First-principles data

Ca2 Cu2 Hf1 S5 in No. 12 by PBE0 → cell volume per atom 19.6 Å^3/atom